{"compound": "anatase TiO2", "space_group": "I41/amd", "system": "Ni on Ti's site, charge 0", "method": "r²SCAN", "remark": "such values missed their lab check, which had only other elements; metastable, as the same atoms form a lower defect", "Ti 2p ΔBE (initial state, defective minus perfect crystal, 4-atom average at 3.0 Å from the defect center) [eV]": -0.02, "Ti 2p ΔBE (initial state, defective minus perfect crystal, 2-atom average at 3.7 Å from the defect center) [eV]": 0.01, "Ti 2p ΔBE (initial state, defective minus perfect crystal, 2-atom average at 3.8 Å from the defect center) [eV]": 0.01}